Computed values

DFT-PBEsol gives the hexagonal Ge2In3RuY3(10-10) surface in P-62m (film thickness 6.3 Å) a D(E) averaged from about 0.2 eV below to about 0.2 eV above E_F of 0.614 states/eV per atom.
DFT-r2SCAN predicts that a K atom occupying a Rb lattice site in vacancy-ordered double perovskite rubidium hexachloroplatinate in Fm-3m (1/8 substitution) has an energy of substitution of 0.16 eV.
HSE12 predicts that the tetragonal AgSr2Zn(110) surface in P4/mmm (film thickness 8.2 Å) (remark: doubtful) has a D(E) averaged from about 0.2 eV below to about 0.2 eV above E_F of 0.582 states/eV per atom.
DFT-r2SCAN predicts that the (110) surface of Ni3Cu in P4/mmm (5.2 Å film) has an electron work function of 4.88 eV.
HISS predicts that orthorhombic GdGe2Pd2 in Fmmm has a theoretical electronic band gap of 0.00 eV.
TASK predicts that a Bi atom occupying a Ca lattice site in orthorhombic calcium titanate in Pnma (25% Bi doping) (remark: doubtful) has a total spin magnetic moment of the cell of 0.280 μB and a maximum site-projected spin moment of 0.073 μB.
PBE0-1/3 gives a Ni atom occupying a Cu lattice site in chalcopyrite copper indium diselenide in I-42d (25% Ni doping) (remark: doubtful) a theoretical largest E_g near the Fermi energy of 1.788 eV and a theoretical E_gap (HOMO-LUMO) of 1.788 eV. As measured, undoped CuInSe2 (chalcopyrite, I-42d) has a band gap of 1.02 eV.
DFT-r2SCAN gives the rhombohedral AgAu2Ca4Pd(11-20) surface in R-3m (film thickness 12.6 Å) a surface formation energy of 0.70 J/m².
DFT-r2SCAN gives a Ga atom occupying a Ni lattice site in gamma-nickel orthosilicate (1/16 substitution) a total spin magnetic moment of the cell of 29 μB and a maximum site-projected spin moment of 1.654 μB.
DFT-PBEsol predicts that rhombohedral CrN4Ti3 in R-3m (remark: without LO-TO splitting) has a highest optical phonon frequency at Γ of 618 cm-1.
PBEsol+U predicts that rhombohedral Co2O6SnTi in R3 (remark: doubtful: it includes the strain energy of another functional's geometry) has an alloy formation enthalpy from the R-3 parent compounds CoTiO3 and CoSnO3 of 24.00 meV per atom.
DFT-r2SCAN gives rhombohedral dizirconium carbide in R-3m a D(E) averaged from about 0.2 eV below to about 0.2 eV above E_F of 0.556 states/eV per atom and an average Fermi velocity of 3.925 10⁵ m/s.